- N* on Si-terminated PtSi(011), b < a < c setting, N coverage 1.3 nm⁻², lowest-energy site: rev-vdW-DF2 (remark: metastable, as a structure with a displaced host atom lies lower) maximum displacement of the host atoms 0.41 Å, lattice distortion energy of the host 0.44 eV